## chalcopyrite-type zinc germanium phosphide, +1.5% uniaxial strain parallel to [001]
PBEsol results
calculated lowest direct bandgap: 1.366 eV
lab value: unstrained ZnGeP2 (chalcopyrite, I-42d): smallest direct gap 2.37 eV (298 K)

## Ga₄Al₂P₅As [Pmm2]
r2SCAN results
calculated energy band gap: 1.75 eV

## Ga6P3As2Sb [P1]
r2SCAN results
directional harmonic mean hole mass ⟨1/m_h*⟩⁻¹: 0.177 m0

## lithium scandium tetrafluoride (LiScF₄) [Cmmm], at 1 GPa
PBEsol results
unit cell dimension a: 6.534 Å
b-axis length: 6.566 Å
lattice constant c: 3.196 Å
ρ: 3.098 g/cm3
mean nearest-neighbour distance: 1.980 Å
average of the 6 shortest interatomic distances from the Li site: 2.040 Å

## Al2Ga2P3As [Pm], at 2 GPa
PBEsol results
mean atomic volume: 20.4 A^3/atom

## In₃AsSb₂ [Imm2], under biaxial strain of +1.5% in the (001) plane
PBEsol results
remark: without LO-TO splitting
top zone-centre optical mode: 204 1/cm

## LiPb₂O₆I [Fm3̄m], under biaxial strain of +3% in the (111) plane
HSE06@PBE results
calculated lowest direct bandgap: 3.849 eV

## Al2NP [P3m1], on the lattice of Ga2NP
MACE-MPA-0 (machine-learned potential) results
remark: without LO-TO splitting
top zone-centre optical mode: 592 1/cm

## Si₂GeO₆ [C222], under biaxial strain of +3% in the (100) plane
PBE results
mean atomic volume: 15.3 A^3/atom

## gallium selenide (GaSe), two-dimensional crystal, in-plane ε_xx = ε_yy = +2%
HSE06@PBE results
calculated lowest direct bandgap: 2.609 eV

## PdPtGeSi [Pm]
PBE results
remark: doubtful: it includes the strain energy of another functional's geometry
formation energy from the elements: -0.49 eV per atom

## Cd₅HgSe₂Te₄ [P3m1]
MS2 results
remark: doubtful: it includes the strain energy of another functional's geometry
formation energy from the elements: -0.39 eV per atom